compound & symmetry & system & theory & remark & result \\
\hline
I in place of one Pt atom 4.6 Å below the Pt(111) surface & - & - & BEEF-vdW on rescaled rev-vdW-DF2 geometries & the same calculation in rev-vdW-DF2 missed its lab check on pure metals & substitution energy ΔE$_{sub}$ (I source: HI gas minus 0.5 H$_{2}$, Pt sink: solid Pt) 2.03 eV \\
(2×1) Ge(100) with one hydrogen atom chemisorbed on each atom of the surface dimers & - & etch step (*Ge)2(*GeH)GeH + H(g) → (*Ge)2GeH2 + *GeH• (H• breaking the Ge-Ge dimer bond), cell area 1.28 nm² & HSE06-D3(BJ)//r2SCAN+rVV10 with a ωB97M-V cluster correction & not checked against measurements & energy change on forming the product from the separated reactants -1.39 eV \\
amorphous InGaZnO4 of low density (5.24 g/cm³) & - & nearest metal to an H on metal at an O vacancy holding one H (charge +1) & LAK ΔSCF on r2SCAN geometries & not checked against measurements; a learned potential made the glass; some sites include a lasting rearrangement of the glass & 1-standard-deviation spread of the In 3d XPS chemical shift over the 4 sites at which that atom is indium 0.23 eV \\
ruthenium & P6$_{3}$/mmc, hexagonal & adsorbed O* on the (0001) facet, oxygen bonded to 3 terrace ruthenium atoms in an fcc hollow in the middle of the terrace, one adsorbate per 8.1 Å of step, for the close-packed B step with a triangular microfacet on unreconstructed vicinal (01$\bar{1}$9), terraces of mean width 10.5 Å separated by alternating A and B steps & GGA-PBEsol & not checked against measurements; on a coarse k-mesh; may be a saddle & site energy referenced to the most favourable position at the centre of the terrace 0.45 eV \\
reaction Ir(C2H4)2Cp(g) + 25/2 O3(g) → Ir(s) + 2 C2H4(g) + 5 CO2(g) + 25/2 O2(g) + 5/2 H2O(g) & - & - & ωB97M-V with measured sublimation enthalpies & this method missed its lab check & reaction enthalpy at 298 K -51.03 eV \\
alpha-cristobalite SiO$_{2}$ (101) surface, single silanol coverage 4.9 /nm² & - & reaction Y-O-H* + Hf(NMe2)4 → Y-O-Hf(NMe2)3* + HNMe2 (next cycle's ligand exchange; following O-H* + YCp3 → O-Y(C5H5)2* + CpH and then O-Y(C5H5)2* + H2O → O-Y(C5H5)(OH)* + CpH and then O-Y(C5H5)(OH)* + H2O → O-Y(OH)2* + CpH; the grafted Y is bonded to three O and one OH of the surface), 1.63 nm² supercell & RPBE//r2SCAN+rVV10 & r2SCAN+rVV10 missed its lab check on barriers; a barrierless path may exist; a lower path may exist; a surface group had already gained or lost an atom, unlike in the equation; includes a rearrangement after desorption; the reference surface relaxed to a lower form; the starting fragment isn't quite the equation's & overall reaction barrier, maximum energy rise from any state to a subsequent state, including product desorption 0.32 eV \\
Sb substituting for Cu at the Σ5 (310)[001] symmetric tilt grain boundary in fcc Cu & - & one Sb atom per 0.20 nm² of boundary, pulled along its normal at 0 K with the lateral lattice held, 40-site bicrystal 3.6 Å across at its narrowest with boundaries 12 Å apart, strain counted from the clean bicrystal's length, tension positive & r²SCAN & not fully relaxed & σ$_{n}$ at ε = 18% 8.6 GPa \\
the gas-phase dissociation InCpCl2 → InCpCl + Cl & - & - & r2SCAN-D4//ωB97X-D3(BJ) & not checked against measurements & ΔE$_{diss}$(0 K) 3.59 eV \\
third transition state in the aqueous cleavage of the Si-O bond of Si(OH)2F-OSiH3 (a cluster model of SiO2) by acid hydrolysis with H3O⁺ & - & 4 further explicit waters, etchant at 1 mol/L, associative path; at this point: H transfer & B3LYP-D4/C-PCM & - & Si(central)–O(leaving) bond length 1.821 Å; unsigned wavenumber of the imaginary mode 568 cm-1 \\
the gas-phase dissociation SiMe(OH)⁺ → Si(OH)⁺ + CH3 & - & - & ωB97M-V//ωB97X-D3(BJ) & not checked against measurements & energy change on dissociation at 0 K 1.48 eV \\
OH-terminated amorphous Al$_{2}$O$_{3}$ (7.2 OH nm⁻²) & - & Cl atom (bonded to 3 F) of intact adsorbed ClF3, surface concentration Γ = 0.90 nm⁻² & PBEsol ΔSCF on r2SCAN+rVV10 geometries & not checked against measurements; one small patch, and a learned potential made the glass; the surface is metastable, as it has a lower form; at best metastable, as a reacted form is lower; less sure, as electrons probably drifted into a level that the hole pulls down; functionals disagree widely & ΔBE(Cl 2p3/2) vs. gas-phase ClF$_{3}$ (reference Cl bonded to 3 F) -3.47 eV \\
Ti–ligand bond scission in Ti(CH$_{3}$C(CH$_{3}$)O)* forming Ti* and CH$_{3}$C(CH$_{3}$)O* on Al$_{3}$Ti(110) with Al termination & - & - & harmonic transition-state theory on rev-vdW-DF2 & this method missed its lab check on barriers & base-10 logarithm of the forward reaction rate constant in s⁻¹ at 200 °C -3.0; base-10 logarithm of the forward reaction rate constant in s⁻¹ at 300 °C -0.3; base-10 logarithm of the forward reaction rate constant in s⁻¹ at 400 °C 1.7; base-10 logarithm of the per-site reverse rate constant in s⁻¹ at 300 °C and unit coverages 8.9 \\
elementary step NH$_{2}$N* + * → NHN* + H* on Ni(111) & - & - & rev-vdW-DF2 & not checked against measurements & ΔE$_{rxn}$ (species adsorbed separately) 0.18 eV \\
zinc oxide & - & Zn vacancy paired with Cu at the Zn position, charge -2, spin 1/2, about Cs symmetry, nucleus: Cu with 4 O at 1.82 to 2.08 Å, part of the defect and with the most spin & PBEsol on HSE06 geometries & - & net unpaired spin inside the atomic Voronoi polyhedron 0.552 electrons \\
Ag(100) surface carrying 18.1 adsorbed chlorine atoms per nm², with no termination before adsorption & - & reaction Cl(g) → Cl(surface), 1.33 nm² supercell & RPBE//r2SCAN+rVV10 & r2SCAN+rVV10 missed its lab check; a rebuilt layer, which a real surface needn't reach & mean differential reaction energy over the range from zero to this coverage -2.28 eV \\
hydrolytic Si–N scission by the acid H$_{3}$O⁺(aq) in a Si(NH$_{2}$)$_{2}$F-NHSiH$_{3}$ cluster representing silicon nitride & - & 3 extra explicit H2O, [etchant] = 1 M, associative pathway & r2SCAN-D4/SMD//B3LYP-D4 & this method missed its lab check & Gibbs free energy of the reactant complex relative to the separated reactants at 25 °C -3.7 kJ mol⁻¹; Gibbs energy of activation Δ‡G for TS1 measured from the isolated reactants (formation of the Si-O bond, 25 °C) 9.9 kJ mol⁻¹; free-energy difference at 25 °C (first intermediate, an adduct, minus separated reactants) -16.1 kJ mol⁻¹; relative free energy of the second transition structure (H transfer) at 25 °C, with the sum of the isolated reactants set to zero -21.1 kJ mol⁻¹; ΔG(IM2) relative to isolated reactants (adduct, T = 25 °C) -30.0 kJ mol⁻¹; ΔG(separated reactants → adduct IM3) at 25 °C -68.3 kJ mol⁻¹ \\
reaction H$_{2}$O* + Cl* → HCl* + OH* on the W(110) surface & - & - & rev-vdW-DF2 & - & transition-state O–H bond length for the bond being broken 3.77 Å; H-Cl separation at the saddle point for the nascent bond 1.30 Å; imaginary frequency of the transition state (magnitude, rigid slab) 139 cm-1; net Bader charge of the adsorbate at the transition state -0.54 e; zero-point energy correction to the forward activation energy -0.13 eV \\
isolated Pt adatom on clean β-Si$_{3}$N$_{4}$(0001) & - & - & HSE06+D3(BJ)//r2SCAN+rVV10 & the same calculation in r2SCAN+rVV10 missed its lab check on metal adatoms; the surface is metastable, as it has a lower form & adatom adsorption energy E$_{ads}$ (gas-phase atom as zero, negative if bound) -5.280 eV \\
Ta(CH$_{3}$OH)(CH$_{3}$O)N* dissociation into Ta(CH$_{3}$O)N* + CH$_{3}$OH* on the nitrogen-terminated (10$\bar{1}$1) surface of ε-TaN & - & - & RPBE//rev-vdW-DF2 & this method puts whole depositions too far uphill & ΔE$_{rxn}$ (species adsorbed separately) -0.43 eV \\
gas-phase electron–CdI$_{2}$ collision process yielding the CdI⁺ fragment ion, a neutral I atom and 2 free electrons & - & - & CCSD(T)//ωB97X-D3(BJ) & not checked against measurements & thermochemical onset at 0 K 10.93 eV \\
interfacial P in the Rh(111)/Ti-TiN(111) coincidence interface (Ti-terminated TiN) & - & A = 1.00 nm² per solute, coincidence lattice of 16:13 surface meshes, azimuthal rotation 13.9°, TiN strained by -0.4% and -0.4% & r²SCAN & not checked against measurements; an idealized interface, with no sites tried inside the TiN; the conductor would break within itself first & free-surface segregation energy of a solute from a substitutional site in bulk Rh to the TiN fracture surface (negative if bound) -1.82 eV \\
Ruddlesden-Popper Sr4Ti3O10 & - & (001) film at -2% biaxial strain, space group Cmce, the ideal Ruddlesden-Popper cell's axes a ≤ b & r2SCAN+rVV10 & this method missed its lab check; r2SCAN+rVV10 missed a lab check of how strain shifts anatase's soft mode & soft-mode frequency ω$_{s}$ in the a direction 161 cm-1; wavenumber of the soft transverse optical phonon polarised along b 161 cm-1; soft-mode frequency (E ∥ c) 195 cm-1; soft-mode dielectric strength normalised to the sum over all polar phonons (E ∥ a) 0.24; soft-mode dielectric strength normalised to the sum over all polar phonons (E ∥ b) 0.24; soft-mode dielectric strength normalised to the sum over all polar phonons (E ∥ c) 0.42 \\
P21/c monoclinic phase of ZrO$_{2}$ with Lu dopants at 6.25% of cation sites and charge-neutralizing O vacancies at 1.56% of sites & - & zero external stress, random alloy modelled by one Zr$_{30}$Lu$_{2}$O$_{63}$ SQS & GGA-PBEsol & - & mean static dielectric constant at fixed strain 20.2; lowest eigenvalue of the clamped static dielectric tensor 16.8; intermediate principal static dielectric constant at constant strain 21.1; highest principal component of the static clamped-strain permittivity 22.8 \\
amorphous Hf2Si2O5N2 & - & reaction Si-N + H2O → Si-OH + H-N of one molecule with one Si-N bond, at one 1.69 Å bond picked as typical, with the attacked Si bonded to 3 O and 1 N, and the leaving N to 2 Si and 1 Hf at angles of 121° and 139° to the bond & r2SCAN on r2SCAN+rVV10 geometries & not checked against measurements; a learned potential made the glass; other bonds change too; the search is unsure in glasses with a metal & pre-reaction complex (PRC) formation energy from the free gas molecule and the empty glass host -0.07 eV \\
aluminum-doped tetragonal ZrO$_{2}$ (space group P42/nmc) with Al on 6.25% of its cation sites and compensating vacancies on 1.56% of its O sites & - & epitaxially strained to the (111) plane of the polar phase at +3% biaxial strain, in its own lowest-energy orientation, single Zr$_{30}$Al$_{2}$O$_{63}$ SQS & HSE06 on r2SCAN+rVV10 geometries & the same calculation in r2SCAN+rVV10 missed its lab check; the tetragonal cell is distorted, and is tetragonal only on average & excess energy over the monoclinic thin film 12.0 meV per formula unit \\
gaseous Ta(O)H(OiPr)2 & - & name: hydridodiisopropoxooxotantalum & ωB97M-V//ωB97X-D3(BJ) & not checked against measurements; the ion is at best metastable; a dipole-bound anion wouldn't show in this basis & adiabatic electron affinity -0.03 eV \\
Si-terminated IrSi(011) with one Ir atom 0.8 Å below the surface replaced by Ga & - & off-site relaxation of Ga, indices for a cell with b < a < c & r2SCAN+rVV10 on rescaled rev-vdW-DF2 geometries & the same calculation in rev-vdW-DF2 missed its lab check on pure metals; reference state: a whole plane shifted sideways, so it may depend on the slab's size & energy change on moving the impurity to this site from an equivalent site 3.5 Å below the surface -0.40 eV \\
boron-doped AlN, hexagonal BN-like polymorph with planarity enforced, 4.17% cation-site doping & - & in-plane lattice fixed to that of wurtzite (0001) at 0% biaxial strain, one Al$_{46}$B$_{2}$N$_{48}$ special quasirandom structure & DFT-LDA & not checked against measurements & lattice parameter a 3.067 Å; c-axis lattice parameter 4.429 Å \\
bare TiN(100) & - & reaction [C4H10N]* + Ru(tmm)(CO)3 → [C4H10N]Ru(tmm)(CO)2* + CO (Ru(tmm)(CO)3 = tricarbonyl(trimethylenemethane)ruthenium) at a full inhibitor layer of butylamine (bound by BuNH2 → C4H10N* + ½ H2; 5.6 per nm²), less one molecule per cell,, 1.78 nm² cell & rev-vdW-DF2//r2SCAN+rVV10 & not checked against measurements; a higher saddle may lie on the way; a spectator ligand has slipped on or left its metal; an unconfirmed saddle; its electronic state is in doubt & E$_{a}$ from the adsorbed state 2.59 eV \\
oxidative addition reaction RhCl3 + NH3 → RhH(NH2)Cl3 in the gas phase & - & - & transition-state theory with Eckart tunneling on ωB97M-V//ωB97X-D3(BJ) & this method missed its lab check on rates; a ground state's spin is unsure; needs a change of spin, so may be far slower; may be far slower at low pressure; the pair may be trapped as a complex & log10 of the HPL rate coefficient (cm³ molecule⁻¹ s⁻¹) on the triplet PES at 100 °C -24.1; log10 of the HPL rate coefficient (cm³ molecule⁻¹ s⁻¹) on the triplet PES at 200 °C -21.8; log10 of the HPL rate coefficient (cm³ molecule⁻¹ s⁻¹) on the triplet PES at 300 °C -20.2; log10 of the HPL rate coefficient (cm³ molecule⁻¹ s⁻¹) on the triplet PES at 400 °C -19.1 \\
gaseous SiClBrI2⁺ & - & doublet, rearranged, cation of: bromochlorodiiodosilane & ωB97X-D3(BJ) & - & ZPE correction 0.147 eV; harmonic wavenumber of the lowest-frequency vibration 71 cm-1; maximum harmonic wavenumber ν̃_max 665 cm-1 \\
gas-phase reaction Ru(chd)(CO)2 + HOSiH2OSiH2OH → RuH(OSiH2OSiH2OH)(chd)(CO)2 & - & second reactant: a molecular model of a pair of neighbouring silanols; surface modeled: silica; chd: 1,3-cyclohexadiene & r2SCAN-D4//ωB97X-D3(BJ) & not checked against measurements; the new group bends back onto the metal, which a surface may not allow & ΔH$_{rxn}$ at 298 K -57.0 kJ mol⁻¹ \\